DFT results

Calculations on monoclinic Sn3Ge3Si5C [No. 8] with MS-PBEl (remark: doubtful: it includes the strain energy of another functional's geometry) yield a ΔE_mix vs. Cm Sn6Si5C and Cm Ge6Si5C of 1.329 meV atom⁻¹.